MACE-MPA-0 (machine-learned potential) predicts that NbMoSn2S8 in C2/m has a formation energy per atom of -0.55 eV/atom.

PET-MAD-S 1.6 (machine-learned potential) predicts that Li6 N8 Nb1 Pb4 Ta1 in C2 has a formation energy per atom of -0.49 eV/atom.

LDA predicts that Ge1 Mg1 Se3 in Pnma (remark: doubtful: it includes the strain energy of another functional's geometry) has a formation energy per atom of -0.44 eV/atom.

MACE-MPA-0 (machine-learned potential) gives Ba1 S1 Se2 in P-421m a formation energy per atom of -0.98 eV/atom.